Computed values

Formula, Symmetry, Functional, Result
Na3NpV2S6, C2/m, DFT-r2SCAN, effective DOS Nv (T = 300 K) 1.2e+20 per cm³; energy separation to the next valence band of the same spin 0.01 eV; separation of the valence-band edges of the two spin channels 1.27 eV
C24H27NO6, P1, r2SCAN+rVV10, distance between the nearest hydrogen and oxygen atoms 0.97 angstrom; distance between the nearest hydrogen and nitrogen atoms 1.02 angstrom; distance between the nearest carbon and hydrogen atoms 1.08 angstrom; distance between the nearest carbon and oxygen atoms 1.21 angstrom; shortest C–C bond length 1.37 angstrom
Zr-Ni-Al compound Zr6Ni7Al16, Fm-3m, DFT-r2SCAN, elastic stiffness constant C11 253 GPa; elastic stiffness constant C12 85.9 GPa; elastic stiffness constant C44 114 GPa
Ca2Pt3Ge5 (calcium platinum germanide), Cmc21, DFT-r2SCAN, "plasma energy ħω_p 3.28 eV; Fermi velocity vF (rms) 5.29 ×10⁵ m/s; interconnect figure of merit ρλ 25.4 ×10⁻¹⁶ Ω m²; ħω_p,min 1.84 eV; max. plasma freq. 4.76 eV; product of bulk resistivity and mean free path (ρ0λ) along the optimal axis 12.7 ×10⁻¹⁶ Ω m²"
Cs2Li2PaTe4 (cesium lithium protactinium telluride), C2/m, r2SCAN+rVV10 shifted to the HSE06 gap, index of refraction for c-polarized light (589 nm) 2.29; refractive index at 589 nm nearly normal to the bc plane 2.40; refractive index along the b axis at 589 nm 2.41
Ca-Ag-Bi compound Ca5Ag2Bi, I4/mcm, DFT-r2SCAN, average volume of calcium atoms by Bader partitioning 18.1 Å3; average volume of silver atoms by Bader partitioning 45.0 Å3; average volume of bismuth atoms by Bader partitioning 63.2 Å3
SrZnSn, P63/mmc, DFT-r2SCAN, bulk elastic modulus 43 GPa
ordered Sr3Sb1.5As0.5, P21/c, r2SCAN+rVV10, theoretical electronic band gap 1.21 eV